melt-quenched amorphous InGaZnO4 (quench rate 270 K/ps), Zn atom (bonded to 4 O; 2.27 Å from the defect) at an O vacancy (charge +2; the missing O was bonded to 1 In and 2 Zn; nearest metals Zn at 1.9 Å, Zn at 2.3 Å, In at 2.4 Å, Zn at 3.3 Å and In at 3.3 Å) / r2SCAN meta-GGA (remark: not checked against measurements; a learned potential made the glass; without the cell's charged background, about 0.2 eV higher per unit of positive charge; with the core hole its sign may differ) / Zn 1s binding energy shift in the initial-state approximation, relative to the Zn mean in the pristine film: 0.77 eV / Zn 1s BE shift (initial state only, same atom, defective minus pristine): 0.81 eV